Simulation summary

Formula	Space group	Method	Result
Fr2AgNiF6	I4/mmm	r²SCAN+U	effective density of valence states at 300 K 6.8e+19 per cm³; distance to the next valence band of its spin 0.52 eV; distance to the valence top of the other spin 0.25 eV
ZnNiTcO4	P1	r²SCAN+U shifted to the HSE06 gap	refractive index at long wavelengths 2.36; electronic permittivity 5.59; refractive index at 589 nm 2.50; birefringence at long wavelengths 0.316; birefringence at 589 nm 0.399; Abbe number 11
ScGaTe3	Pnma	HSE06	calculated least direct gap 1.31 eV; calculated band gap with spin-orbit coupling 1.04 eV; calculated least direct gap with spin-orbit coupling 1.04 eV
AgHgBrF2	P2_1/m	r²SCAN+rVV10	field gradient Vzz (Ag) 4.97 ×10²¹ V/m²; field gradient's asymmetry (Ag) 0.62; field gradient Vzz (Br) 32.0 ×10²¹ V/m²; field gradient's asymmetry (Br) 0.48; quadrupole coupling size (Br) 239 MHz; highest NQR line (Br) 124 MHz
Cu3Ag	C2/m	r2SCAN	states at the Fermi level per eV per atom of its element (Cu 3d) 0.098; states at the Fermi level per eV per atom of its element (Ag 4d) 0.048
RbKGeS3	C2/m	r2SCAN	r2SCAN gap without the coupling 2.56 eV
NbW2Fe9	R-3m	r2SCAN	site moments (Nb) -0.58 μB; site moments (W) -0.08 μB
La8Ru2C	C2/m	r2SCAN	plasma frequency 1.99 eV; rms Fermi velocity 2.26 ×10⁵ m/s; resistivity times mean free path 30.7 ×10⁻¹⁶ Ω m²; lowest plasma frequency 1.62 eV; highest plasma frequency 2.52 eV; resistivity times mean free path along best axis 19.9 ×10⁻¹⁶ Ω m²
plumboselite (Pb3O2(SeO3))	Cmc2_1	r²SCAN+rVV10	hole density of states mass 2.5 m_e; effective density of valence states at 300 K 1e+20 per cm³; distance to the next valence band 0.32 eV
YAgSe2	P3m1	r²SCAN+rVV10	bulk over shear modulus 5.41; longitudinal sound speed 3.64 km/s; transverse sound speed 1.40 km/s; mean sound speed 1.59 km/s; Debye temperature 160 K; minimum lattice thermal conductivity 0.41 W/(m K)
LaFeO3	P4mm	HSE06	calculated least direct gap 3.83 eV
BaLa2FeS5	I4/mcm	r2SCAN	elastic constant (C11) 105 GPa; elastic constant (C12) 43.6 GPa; elastic constant (C13) 38.9 GPa; elastic constant (C33) 106 GPa; elastic constant (C44) 37.7 GPa; elastic constant (C66) 39.1 GPa
Y2Rh3PtSi4	P-4m2	r2SCAN	unscreened plasma energy of free electrons 4.16 eV; least unscreened plasma energy over polarisations 2.66 eV; lowest plasmon 18.32 eV; plasmonic quality −ε1/ε2 at 633 nm 0.29; sunlight absorbed by an opaque piece 42 %; daylight through a 10 nm film 36 %
Hf2Pt3	I4/mmm	r2SCAN	states at the Fermi level 0.40 per eV per atom
CaMg14Zr	P4/mmm	r2SCAN	plasma frequency 3.63 eV; rms Fermi velocity 4.81 ×10⁵ m/s; resistivity times mean free path 19.6 ×10⁻¹⁶ Ω m²; lowest plasma frequency 3.42 eV; highest plasma frequency 3.72 eV; resistivity times mean free path along best axis 18.5 ×10⁻¹⁶ Ω m²
Ca3Ni2O7	Cmc2_1	HSE06	sizes of the largest moments within atomic spheres (Ni) 0.14 μB